Calculated properties

formula, symmetry, system, theory, remark, result, experimental value
beta-Ga2Se3, Cc, +3% biaxial strain in the (010) plane, DD-RSH-CAM, -, theoretical minimum direct band gap 2.270 eV, "unstrained Ga2Se3 (β, Cc): band gap = 1.98 eV (300 K, electrical)"
Pd3PtSn4, Pm, -, HSE12s+SOC, -, theoretical bandgap energy 0.00 eV, -
ZrCuSiP, P4/nmm, -, r2SCAN, -, 300 K lattice-scattering resistivity in the basal plane 12.25 uOhm cm; c-axis ρe-ph at 300 K 34.27 uOhm cm; electron-phonon coupling constant λ 0.160; electron mean free path λ (300 K) 21.29 nm, -
KMgSb, P4/nmm, -, PBEsol, -, ΔEf -0.59 eV/atom, -
Hf2Pd3Ag, P4mm, -, r2SCAN, -, ΔEf -0.67 eV/atom, -
RuAu, P4/nmm, -, PBEsol, -, bulk elastic modulus 222 GPa, -
ZrTa3O6, R-3, -, SevenNet-0 (machine-learned potential), -, bulk elastic modulus 113 GPa, -
CuPS3, P4_2/mnm, uniaxial [001] strain of +3.6%, r2SCAN, -, static relative permittivity 8.7, -
BaCaZnTe3, Cmcm, +6.75% shear deformation between [001] and [100], r2SCAN, -, mean NN distance 2.880 angstrom; minimum distance from Zn to its nearest neighbors 2.637 angstrom; distance from Zn to its farthest first-shell neighbor 2.774 angstrom, -
Y2ZrN3, P-3m1, external pressure of 4 GPa, PBEsol, -, cell volume per atom 13.0 Å^3/atom, -
strontium orthogermanate (Sr2GeO4), Ama2, -, mBEEF, -, cell volume per atom 15.9 Å^3/atom, -
LaYGaSn, Amm2, -, HSE06, -, theoretical bandgap energy 0.00 eV, -
PbB2GeO6, R-3, at the lattice parameters of CaB2GeO6, HSE06, -, lowest zone-centre optic mode frequency (negative when imaginary) 111.4 cm^-1, -
Zr3PdZn2, P4mm, -, MACE-MPA-0 (machine-learned potential), -, ΔEf -0.35 eV/atom, -
MgMn3STe3, C2, -, PBEsol+SOC, -, largest atomic spin magnetic moment 4.065 μ_B; largest single-atom μ_orb (magnitude) 0.034 μ_B, -
ZrNb2Mo3, P4/mmm, -, PBEsol, -, electronic DOS in a window of about ±0.2 eV centered on the Fermi energy 0.986 states/eV per atom; G_VRH 54.71 GPa; polycrystalline Young's modulus (Hill) 150.5 GPa; elastic stiffness coefficient c11 327.5 GPa; elastic stiffness coefficient c12 154.7 GPa; elastic stiffness coefficient c13 136.6 GPa, -
Be2SeS, Imma, -, rVV10, -, bulk elastic modulus 31 GPa, -
YGaH6, R-3m, -, LDA, -, ΔEf -0.25 eV/atom, -
Rh3Ru, Pm-3m, at the lattice parameters of Rh3Co, HSE06, without LO-TO splitting, maximum zone-center phonon frequency (no LO-TO splitting) 234 cm^-1, -
B2PAs, P-4m2, external pressure of 12 GPa, LDA, -, lowest zone-centre optic mode frequency (negative when imaginary) 247.1 cm^-1, -
TiCr5, C2/m, under biaxial strain of -1.6% in the (010) plane, MACE-MPA-0 (machine-learned potential), -, E(ε) − E(0) 5.540 meV per atom; mean in-plane stress σ∥ (positive = tensile) -4.541 GPa, -
C49 TiSi2, Cmcm, +2% biaxial strain in the (100) plane, SevenNet-0 (machine-learned potential), -, E(ε) − E(0) 5.217 meV per atom; mean in-plane stress σ∥ (positive = tensile) 2.744 GPa, -
MAX-phase V2GaC, -, -, LDA, -, theoretical bandgap energy 0.00 eV, -
LiCa2AgI6, R3, -, r²SCAN+D4, -, static relative permittivity 9.6, -
PtRhB2, F222, -, AM05, doubtful: it includes the strain energy of another functional's geometry, ΔE_mix vs. I4/mmm PtB and I4/mmm RhB 5.037 meV per atom, -
HfRuIrAl, F-43m, uniaxial [111] strain of -1%, PBEsol, without LO-TO splitting, maximum zone-center phonon frequency (no LO-TO splitting) 296 cm^-1, -
BaNi3Ag2, P6/mmm, at the lattice parameters of BaPt3Ag2, HSE06, -, theoretical bandgap energy 0.00 eV, -
YPt2Al3, P6/mmm, -, r2SCAN, -, theoretical bandgap energy 0.00 eV, -
BaIn2O4, Fd-3m, -, r2SCAN, -, ΔEf -2.11 eV/atom, -
CoPdAgIn, Pmmm, +4.5% shear deformation between [001] and [010], PBEsol, doubtful: it relaxed to a cell whose proportions differ from the given one's by over 8%, net magnetization 0.26 μB/atom, -
PbCdSn2Sb4, I-4, -, LDA, -, electronic DOS in a window of about ±0.2 eV centered on the Fermi energy 0.461 states/eV per atom, -
CoNi7, Cmmm, -, PBEsol, doubtful: it relaxed to a cell whose proportions differ from the given one's by over 8%, electronic DOS in a window of about ±0.4 eV centered on the Fermi energy 1.387 states/eV per atom; spin polarization near EF -68.83 %; G_VRH 113.5 GPa; polycrystalline Young's modulus (Hill) 292.7 GPa; highest phonon frequency at q = 0 for the cell used in the calculation 310.9 cm^-1; largest atomic spin magnetic moment 1.768 μ_B, -